an As vacancy near the interface of pseudomorphic In0.5Al0.5As on In0.5Ga0.5As(001), 8.1 Å into the In0.5Al0.5As from interface 2, at a site bonded to 2 Al + 2 In; HISS (remark: one site in one model; one charge is only metastable; the defect moves or rebonds away from this site; not converged with the cell's size; the same calculation in HSE06 missed its lab check); -1/-3 trap level above the In$_{0.5}$Ga$_{0.5}$As valence band edge: 1.38 eV
hydroxylated m-HfO$_2$($\bar{1}$11) (2.3 terminal OH nm⁻², 2.3 bridging OH nm⁻²), reaction O-TiCl3* + H2O → O-TiCl2(OH)* + HCl (co-reactant's ligand exchange; following O-H* + TiCl4 → O-TiCl3* + HCl; the grafted Ti is bonded to two O of the surface), computational cell spanning 1.31 nm^2; r2SCAN+rVV10 (remark: this method missed its lab check on barriers; a higher saddle may lie on the way; the barrier may be largely the molecule's release from another site; the path ends above the lowest product, and the step's own rise may be far lower; the products lie above the transition state; the saddle covers only part of the step); effective barrier with desorption included (largest climb from any state to a later one along the reaction path): 1.79 eV
reaction Hf(HCl)Cp2N* → HfCp2N* + HCl* on Hf/N-terminated HfN(100); rev-vdW-DF2 (remark: a reactant or product has no intact minimum; further bonds break past the saddle); transition-state Hf–Cl bond length for the bond being broken: 2.96 Å; imaginary frequency of the transition state (magnitude, rigid slab): 84 cm⁻¹; q$_{Bader}$(ads) at the TS: -0.81 e
wurtzite GaN in P63mc, Mn on Ga's site next to P on N's site, charge +2, spin 1, about C3v symmetry, nucleus: Mn with 3 N at 1.80 Å and 1 P at 2.16 Å, part of the defect and with the most spin; PBEsol on HSE06 geometries (remark: transition-metal guests' couplings missed their lab check; the orbital term is left out, and may be large); isotropic hyperfine constant a of ⁵⁵Mn: -68.8 MHz; axial hyperfine constant b(⁵⁵Mn) (A∥ = A$_{iso}$ + 2b): 38.4 MHz
amorphous InGaZnO_x (In/Ga/Zn molar ratio 4/2/3), H atom (neighbours Ga at 1.73 Å (which has 5 O), Zn at 1.75 Å (4 O); nearest O at 2.50 and 2.67 Å) at an O vacancy with one H 2.8 Å away (charge -1; as H on metal; the missing O was bonded to 3 In; the metals nearest to the vacant site are In at 1.9 Å, In at 2.0 Å, In at 2.5 Å, In at 3.1 Å and In at 3.2 Å); HSE06 on r2SCAN geometries (remark: such values missed their lab check, which had only other elements; a learned potential made the glass; metals trap two of the electrons, and in HSE06 such forms are almost never as stable as charge +1; the sign means little, as η is near 1); NQCC C_Q for ²H: -0.041 MHz; quadrupole asymmetry parameter η: 0.96
GaEt3 adsorbed on α-cristobalite SiO2(101) with 4.9 F per nm², non-dissociative adsorption, θ = 0.61 nm⁻²; ωB97M-V//r2SCAN+rVV10 (remark: not checked against measurements); ΔE$_{ads}$ (negative means binding): -0.63 eV
bare Pd(111), C atom (in CO; bonded to O, and to 3 Pd of the surface) of reacted Mo(CO)6 (split into C5MoO5 (on Pd) and CO (on Pd)), coverage 0.95 per nm²; RPBE ΔSCF on r2SCAN+rVV10 geometries (remark: not checked against measurements; other products may be lower); C 1s core-level shift (work function of the adsorbate-free surface added) with respect to C bound to O and Mo in gaseous molybdenum hexacarbonyl: -2.43 eV
tungsten carbide (WC) in P$\bar{6}$m2, phosphorus interstitial, lowest-energy site, P kicks out C and occupies its site, P coordinated by 6 W and 9 C, host C displaced off-lattice, P referenced to gas-phase P2; r2SCAN (remark: not checked against measurements; the small cell strains the interstitial, raising its energy); solution energy E$_{sol}$ excluding zero-point energy: 5.06 eV; zero-point-corrected energy of solution ΔE$_{sol}$: 5.13 eV
HfZrO4 in Pc, interstitial N, net spin 1 μB at charge +2 and 0 μB at charge +1, in a metastable form at charge +1; HISS (remark: this method missed its lab check); E(+2/+1) - E$_{VBM}$: 2.12 eV; E$_{CBM}$ - E(+2/+1): 4.38 eV
aluminum nitride (AlN), carbon incorporated on the nitrogen sublattice complexed with germanium incorporated on the aluminum sublattice, charge +1, spin 1/2, about Cs symmetry, nucleus: N with 4 Al at 1.89 to 1.91 Å, 3.02 Å from the atom with the most spin, mean of 2 alike; HSE06; p-orbital spin population in the atom's PAW sphere: 0.037 electrons
amorphous Al3O3N, reaction Al-O + HCl → Al-Cl + H-O of one molecule with one Al-O bond, lowest found in a search over such bonds; PBE0-D3(BJ) on r2SCAN+rVV10 geometries (remark: the same calculation in r2SCAN+rVV10 missed its lab check on reaction energies; a learned potential made the glass; the search is unsure in glasses with a metal; the attacked bond doesn't fully break); Δ$_r$E relative to the infinitely separated molecule and glass, negative if exoergic: -0.11 eV
indium phosphide (InP) in F$\bar{4}$3m, S substituting for P at the P-core Lomer edge dislocation, Burgers vector 1/2⟨110⟩, line along ⟨110⟩, glide plane (001), core structure: 5/7 ring, one defect per 16.7 Å of line; HSE06 on r2SCAN geometries (remark: not checked against measurements; the crystal between the cell's cores is strongly sheared); stable q (core site, E$_F$ − E$_V$ = E$_g$/2): 1 e; equilibrium charge state q in the bulk for E$_F$ = E$_{VBM}$ + E$_g$/2: 1 e